DFT results

Calculations on the HgZnSeTe (11-20) surface [R3m] (t_film = 8.8 Å) with PET-MAD-S 1.6+D3(BJ) (machine-learned potential) yield a surface energy of 0.27 J/m². Calculations on the (100) surface of YNi2B2C [I4/mmm] (7.0 Å film) with DFT-PBE (remark: doubtful: it includes the strain energy of another functional's geometry) yield a surface energy of 2.17 J/m². Calculations on the Zn3S2Se (010) surface [Imm2] (t_film = 17.3 Å) with optB88-vdW (remark: doubtful: it includes the strain energy of another functional's geometry) yield a surface energy of 0.64 J/m². With rigid-ion Morse (force field), we obtain for the ordered Sn0.5Ge0.5O2 (010) surface [Cmmm] (t_film = 9.8 Å) a surface energy of 1.95 J/m². Calculations on the (101) surface of RuNiSi4 [P4/mmm] (9.5 Å film) with MACE-MPA-0 (machine-learned potential) yield a surface energy of 1.15 J/m². With MACE-MPA-0 (machine-learned potential), we obtain for the (11-20) surface of Hg2ZnS2Se [P3m1] (8.3 Å film) a surface energy of 0.11 J/m². With DFT-PBE, we obtain for the (11-20) surface of Ga3Al2P5 [R3m] (5.8 Å film) a surface energy of 0.85 J/m². Calculations on the delafossite PtCoO2 (11-20) surface (t_film = 5.6 Å) with PW91 (remark: doubtful: it includes the strain energy of another functional's geometry) yield a surface energy of 1.70 J/m². With MEAM (force field), we obtain for the (001) surface of Ni3Al4 [C2/m] (9.1 Å film) a surface energy of 1.25 J/m². With DFT-PBEsol, we obtain for the FeTeS (100) surface [Pmn21] (t_film = 9.0 Å) (remark: doubtful) a surface energy of 1.17 J/m². With DFT (LDA), we obtain for a (100)-oriented surface of ZrTiN (zirconium titanium nitride) [Pmn21] (t_film = 7.9 Å) a surface energy of 2.72 J/m². With PW91, we obtain for the wurtzite CdTe (10-10) surface [P63mc] (t_film = 4.0 Å) (remark: doubtful: it includes the strain energy of another functional's geometry) a surface energy of 0.16 J/m². Calculations on a (10-10)-oriented surface of CdMn3Te4 (cadmium manganese telluride) [P-3m1] (t_film = 3.7 Å) with RPBE (remark: not the ground state; doubtful: it includes the strain energy of another functional's geometry) yield a surface energy of 0.33 J/m². With DFT-PBEsol, we obtain for a (110)-oriented surface of Ru-Co-Ga compound RuCoGa2 [P4/mmm] (t_film = 6.2 Å) a surface energy of 1.87 J/m². With DFT-r2SCAN, we obtain for the rock-salt HfN (001) surface [Fm-3m] (t_film = 9.0 Å) (remark: doubtful: it includes the strain energy of another functional's geometry) a surface energy of 1.72 J/m². With DFT-PBE, we obtain for the (100) surface of Li2LuCl5 [I4/m] (12.1 Å film) (remark: doubtful: it includes the strain energy of another functional's geometry) a surface energy of 0.36 J/m². With DFT-PBE, we obtain for the (100) surface of PdNiGe2 [Pmn21] (7.1 Å film) a surface energy of 1.18 J/m². With DFT-PBEsol, we obtain for the Al2NP (11-20) surface [P3m1] (t_film = 5.2 Å) a surface energy of 0.81 J/m². Calculations on the (010) surface of Pt2GeSi [Pmc21] (18.0 Å film) with DFT-PBEsol yield a surface energy of 1.95 J/m². Calculations on the (001) surface of rock-salt SnSe [Fm-3m] (6.0 Å film) with RPBE yield a surface energy of 0.06 J/m². With MEAM (force field), we obtain for a (100)-oriented surface of Pt-Cu compound PtCu [C2/m] (t_film = 6.6 Å) a surface energy of 1.90 J/m². With DFT-PBE, we obtain for a (110)-oriented surface of Fe-Co-Ni compound FeCoNi2 [Pmm2] (t_film = 6.1 Å) a surface energy of 1.98 J/m². With DFT-PBEsol, we obtain for the (0001) surface of In3Sr [P63/mmc] (10.0 Å film) a surface energy of 0.63 J/m². With DFT-PBEsol, we obtain for the (11-20) surface of Sn2SeTe [R-3m] (6.5 Å film) a surface energy of 0.51 J/m². Calculations on the (001) surface of GaAl2As3 [Immm] (5.6 Å film) with SevenNet-0 (machine-learned potential) yield a surface energy of 0.58 J/m². With MACE-MPA-0 (machine-learned potential), we obtain for the C54 TiSi2 (001) surface (t_film = 10.6 Å) a surface energy of 1.76 J/m². Calculations on the (11-20) surface of MgIn2TiN4 [P-6m2] (3.5 Å film) with DFT-PBE (remark: doubtful: it includes the strain energy of another functional's geometry) yield a surface energy of 1.35 J/m². Calculations on a (11-20)-oriented surface of Li-Ga compound Li3Ga2 [R-3m] (t_film = 8.7 Å) with DFT-PBEsol yield a surface energy of 0.84 J/m². With PET-OMat-S (machine-learned potential), we obtain for a (010)-oriented surface of FeCoB2 (iron cobalt boride) [P21/m] (t_film = 7.5 Å) a surface energy of 3.03 J/m². With DFT-PBE, we obtain for the Ga3Al2P3As2 (100) surface [Imm2] (t_film = 5.9 Å) (remark: doubtful: it includes the strain energy of another functional's geometry) a surface energy of 0.80 J/m². Calculations on a (10-10)-oriented surface of Co-Ag compound CoAg [P63/mmc] (t_film = 9.2 Å) with DFT-PBEsol yield a surface energy of 0.99 J/m². Calculations on a (001)-oriented surface of CoCuTe4 (cobalt copper telluride) [P21/c] (t_film = 12.7 Å) with DFT-PBE (remark: doubtful: it includes the strain energy of another functional's geometry) yield a surface energy of 0.29 J/m².